Computed values

At the HSE06 level, monoclinic CdZn3Pd3Ba3Si2 in Cm shows an enthalpy of formation of -0.51 eV/atom.
At the BEEF-vdW level, orthorhombic Pd3Co2MnTi3Zr3 in Cmm2 shows an enthalpy of formation of -0.43 eV/atom.
According to HSE06, tetragonal Sc2Ca2O5 in P4/mmm has an enthalpy of formation of -3.23 eV/atom.
According to PBEsol, TaW2Ge6 in C222 has an enthalpy of formation of -0.07 eV/atom.
According to HSE06+D3(BJ), HgGaF4 in P-1 has an enthalpy of formation of -2.21 eV/atom.
At the PET-OMat-S (machine-learned potential) level, rhombohedral GaAlSc2N4 in R3m shows an enthalpy of formation of -1.25 eV/atom.
At the PET-OMat-S (machine-learned potential) level, In4P2AsSb in P3m1 shows an enthalpy of formation of -0.16 eV/atom.
According to PBEsol, tetragonal CdBeSi2As4 in I-4 has an enthalpy of formation of -0.11 eV/atom.
At the r²SCAN level, TiOsP in P-62m shows an enthalpy of formation of -0.92 eV/atom.
According to HSE06, monoclinic Sn4AsI3Br2 in C2/m has an enthalpy of formation of -0.50 eV/atom.
At the OFR2 level, monoclinic Ga3InNAs3 in Pm shows an enthalpy of formation of -0.25 eV/atom.
According to GAM, orthorhombic AlCuPt2 in Cmmm has an enthalpy of formation of -0.60 eV/atom.